Simulation summary

r²SCAN gives LaZnF5 (C2/c) an average volume per atom of 16.2 Å^3/atom. r²SCAN+rVV10 gives Sn4SeBr6 (Cm, No. 8) a zz component of the Se electric-field-gradient tensor in its principal axis system of -30.3 ×10²¹ V/m² and a Se-site field-gradient asymmetry parameter of 0.24. r²SCAN predicts that BaZn2GeSi (I4mm) has a reflectance at 450 nm of 54 %, a reflectance at 550 nm of 50 %, a reflectance at 633 nm of 51 % and a reflectance at 650 nm of 52 %. r²SCAN predicts that β-VO(PO4) has a bulk modulus K of 50 GPa. r²SCAN predicts that Ti4AuSbN2 (P-6m2, No. 187) has an average volume per atom of 13.9 Å^3/atom. r²SCAN predicts that Ni2PdTe2 (C2/c, No. 15) has a nearest-neighbour bond length d(Ni–Te) of 2.50 Å and a nearest-neighbour bond length d(Ni–Pd) of 2.71 Å. r²SCAN gives LaCdSbO (P4/nmm, No. 129) an absolute value of eQV_zz/h at the oxygen nucleus of 0.241 MHz and an O NQR frequency ν_NQR (highest line) of 0.072 MHz. r²SCAN predicts that PtSn2 (Pnnm, No. 58) (remark: metallic, and in good metals electrons carry most of the heat) has a bulk-to-shear modulus ratio of 3.36, a longitudinal wave velocity of 3.47 km/s, a transverse elastic wave velocity v_t of 1.60 km/s, an average elastic wave velocity v_m of 1.80 km/s, a Debye temperature of 187 K and a minimum lattice thermal conductivity κ_min of 0.45 W/m-K.